Computed values

DFT (r2SCAN) predicts that K2SrOsO5 (Immm) has an Os spin moment magnitude (with SOC) of 0.68 μB.